DFT results

PtAuCuIn (I-4m2)
functional: r2SCAN
a: 4.025 Å
c: 7.927 Å
theoretical density: 14.75 g/cm³
mean nearest-neighbour distance: 2.824 Å
minimum atomic pair distance r_min: 2.824 Å

HfIn2 (Cmmm), (010) surface, 20.2 Å film
functional: HSE06
remark: doubtful: it includes the strain energy of another functional's geometry
E_surf: 1.19 J/m²

L12 Ni3Fe, In dopant on a Ni site, doped with 8.33% indium
functional: PBEsol+DMFT
maximum dynamically screened moment of a d shell in the paramagnetic state: 2.500 μ_B
max. instantaneous d moment: 2.716 μ_B

CaMnF6 (010) surface (C2/m), 14.3 Å thick film
functional: PBEsol
total magnetic moment per atom: 0.38 μB/atom

TiSiO4 (I4_1md)
functional: r2SCAN
effective mass of electrons: 2.23 m0

Fe3Ir (100) surface (Pmmn), 4.0 Å thick film
functional: HISS
remark: doubtful: the result may owe much to the strain of another method's geometry
work function Φ: 4.91 eV

Ga8Al3 (C2/m), neutral interstitial Ga, Ga-rich limit, 44-atom supercell
functional: PBEsol
remark: doubtful
energy of formation: 0.84 eV

NbW3Al2N6 (R3)
functional: r²SCAN+SOC
density of electronic states g(E) within roughly 0.4 eV on either side of the Fermi level: 0.374 states/eV per atom

Ti2Pt2Pd (P4/mbm)
functional: rMS-RPBEl
density of electronic states g(E) within roughly 0.4 eV on either side of the Fermi level: 0.617 states/eV per atom

Ag2HfCl6, neutral Cl vacancy in a sheet, 36-atom cell
functional: r²SCAN+D3(BJ)
net magnetic moment of the simulation cell (spin only): 1 μ_B
largest local spin magnetic moment μ_spin: 0.147 μ_B

YAuIn (P-62m), (10-10) surface, 6.6 Å film
functional: MVS
work function Φ: 3.46 eV

Zr4CN (110) surface (I4_1md), 8.1 Å thick film
functional: r2SCAN
density of electronic states g(E) within roughly 0.2 eV on either side of the Fermi level: 0.698 states/eV per atom

Hg3ZnS2Se2 (Cmm2), neutral Zn vacancy, 32-atom cell
functional: HSE06
calculated width of the largest electronic gap close to EF: 0.816 eV
calculated energy of the lowest unoccupied state relative to the highest occupied state: 0.000 eV

Pd4Cu5 (Immm)
functional: r2SCAN
a: 2.733 Å
lattice constant b: 8.101 Å
c: 10.65 Å

IrCo (I4_1/amd)
functional: rVV10
total magnetic moment per atom: 0.34 μB/atom

ordered BaSe0.75Te0.25 (I4/mmm)
functional: TASK
calculated band gap: 3.25 eV

Rh2Zn (001) surface (I4/mmm), 10.9 Å thick film
functional: r2SCAN
work function Φ: 5.10 eV

Ag3Zn3Al2 (010) surface (C2/m), 4.6 Å thick film
functional: r2SCAN
calculated band gap: 0.00 eV

Nb2MoGa2 (101) surface (P4/mbm), 9.3 Å thick film
functional: PBEsol
density of electronic states g(E) within roughly 0.2 eV on either side of the Fermi level: 0.664 states/eV per atom

Pt4NiPd3Au4Ga4 (I4mm)
functional: PBEsol
V/N: 14.8 A^3/atom

Sr2Cu2Zn (C2/m), Li dopant on a Cu site, site fraction 1/14
functional: PBEsol
density of electronic states g(E) within roughly 0.4 eV on either side of the Fermi level: 0.566 states/eV per atom

CoCu3 (010) surface (C2/m), 7.4 Å thick film
functional: HSE06
work function Φ: 4.24 eV

MgCo6SbAs3 (P-6m2), neutral Mg antisite on the Co site (4-fold site), vs. pure elements, 33 atoms/cell
functional: HSE06
remark: doubtful: it includes the strain energy of another functional's geometry
energy of formation: 0.56 eV

Rh3Pt7 (100) surface (C2/m), 6.9 Å thick film
functional: SOGGA
remark: doubtful
density of electronic states g(E) within roughly 0.2 eV on either side of the Fermi level: 1.895 states/eV per atom

Bi2SSe2 (R3m), 2D sheet, 2 monolayers
functional: rVV10
effective mass of electrons: 0.12 m0

Ag2In2GeO6 (C2/m)
functional: r2SCAN
bulk modulus B: 91 GPa

Mg2SeI2, Cl substituting for Se in a sheet, 1 in 9
functional: HSE06
remark: doubtful
net magnetic moment of the simulation cell (spin only): 1 μ_B

Hf2GeN (P63/mmc)
functional: PBEsol
bulk modulus B: 182 GPa

RhPt2Zn (I4/mmm)
functional: HSE06
calculated band gap: 0.00 eV

Pt8Ag (P-31m)
functional: LDA
density of electronic states g(E) within roughly 0.2 eV on either side of the Fermi level: 1.501 states/eV per atom

ScMnFe4 (F-43m)
functional: HSE06
density of electronic states g(E) within roughly 0.4 eV on either side of the Fermi level: 0.635 states/eV per atom
electron spin polarization in an energy window around EF: -65.51 %
largest local spin magnetic moment μ_spin: 4.061 μ_B

BaMgAu2, (11-20) slab, slab thickness of about 14 Å, surface indexed in the ordered cell
functional: PBEsol
calculated band gap: 0.00 eV